Simulation summary

intermetallic MgRh2 in Fd-3m, No. 227, barium substitutional on magnesium, site fraction 1/8 by HSE12s => density of states within about 0.4 eV of the Fermi energy 0.547 states/eV per atom
intermetallic Au5AgZn4 in P4/mmm, No. 123 by vdW-DF2 => density of states within about 0.4 eV of the Fermi energy 0.251 states/eV per atom
intermetallic BaPtPdIn2 in P4/nmm, No. 129, neutral missing indium atom (4-fold site), 30-site supercell by rev-vdW-DF2 => density of states within about 0.4 eV of the Fermi energy 0.534 states/eV per atom
MgSc2CSn in P2/m, No. 10, cadmium substitutional on magnesium, site fraction 1/6 by LDA => density of states within about 0.4 eV of the Fermi energy 0.240 states/eV per atom
La4PtSeS2 in P2/m by r2SCAN+D3(BJ)+SOC => density of states within about 0.4 eV of the Fermi energy 0.643 states/eV per atom
cobalt zirconium silicide (Co2ZrSi2) in I4/mmm, No. 139, gallium substitutional on cobalt, site fraction 1/10 by vdW-DF2 => density of states within about 0.4 eV of the Fermi energy 0.593 states/eV per atom
Ca2Pd6Ge3 in P31m, neutral Pd vacancy (10-fold site), 33-atom cell by PBEsol => density of states within about 0.4 eV of the Fermi energy 0.480 states/eV per atom
Co6BGe2 in P-62m, neutral Co-on-Ge antisite, 27-atom cell by r2SCAN+rVV10 => density of states within about 0.4 eV of the Fermi energy 0.787 states/eV per atom, spin polarization near E_F -68.11 %, total spin moment per cell 26.21 μ_B, largest on-site spin moment 1.913 μ_B
intermetallic Ti3Rh2Pt2 in C2/m, No. 12 by HISS => density of states within about 0.4 eV of the Fermi energy 0.464 states/eV per atom
yuanjiangite (AuSn) by HSE06 => density of states within about 0.4 eV of the Fermi energy 0.301 states/eV per atom
intermetallic Mg2La3Ag in C2/m, No. 12, zirconium substitutional on lanthanum (next to 4 Ag, 6 La and 4 Mg), site fraction 1/12 by TASK => density of states within about 0.4 eV of the Fermi energy 0.829 states/eV per atom
hafnium titanium chromium nitride (Hf2TiCrN4) in I-4m2, No. 119, neutral chromium on the titanium site, 32-site supercell by r2SCAN (remark: doubtful) => density of states within about 0.4 eV of the Fermi energy 0.349 states/eV per atom, spin polarization near E_F 18.21 %, total spin moment per cell 13.13 μ_B, largest on-site spin moment 2.798 μ_B